First-principles data

- orthorhombic Li₂InRhF₈ in P2₁2₁2: HSE06 hybrid DFT calculated smallest direct band-gap energy Eg,dir 3.47 eV
- ScAlO₃ perovskite in Pnma: HSE06 hybrid DFT calculated smallest direct band-gap energy Eg,dir 6.77 eV, crystal density 4.30 g cm⁻³, E_hull (compound itself excluded from the hull) 26 meV per atom; vs experimental value: density 4.28 g/cm³ (perovskite)
- RaTe in Fm-3m: HSE06 hybrid DFT calculated smallest direct band-gap energy Eg,dir 2.80 eV, bandgap calculated with spin–orbit coupling (SOC) 2.24 eV
- Cu2HgAl2Te5 in C2221: HSE06 hybrid DFT calculated smallest direct band-gap energy Eg,dir 1.61 eV, bandgap calculated with spin–orbit coupling (SOC) 1.38 eV
- LiCuTe in F-43m: HSE06 hybrid DFT calculated smallest direct band-gap energy Eg,dir 2.25 eV
- monoclinic Sc₂(NH₂)F₅ in C2: HSE06 hybrid DFT calculated smallest direct band-gap energy Eg,dir 6.51 eV
- monoclinic CuP₂O₆ in P2/c: HSE06 hybrid DFT calculated smallest direct band-gap energy Eg,dir 4.44 eV, crystal density 3.19 g cm⁻³, E_hull (compound itself excluded from the hull) 40 meV per atom
- MgZnS2 in F-43m: HSE06 hybrid DFT calculated smallest direct band-gap energy Eg,dir 3.60 eV, crystal density 2.99 g cm⁻³, E_hull (compound itself excluded from the hull) 24 meV per atom